Within r2SCAN, the β-carborundum(110) surface (15.4 Å film with H-terminated surfaces) is found to have a z_max − z_min of the non-H nuclei in the slab of 13.83 Å and a closest contact distance among atoms other than hydrogen of 1.864 Å.

the CoNiSi2(100) surface (space group Pmn21) (film 7.9 angstroms in thickness) was studied in PBE, where its surface energy σ equals 2.00 J m⁻².

Within PBEsol, In2AlSb3 (space group P3m1) is found to have a cell volume per atom of 32.8 A^3/atom.

Within r2SCAN+D3(BJ)-ATM, the (010) surface of GeSiO4 (space group P21/c) (4.4 Å film) is found to have an ionization potential (IP) of 9.08 eV.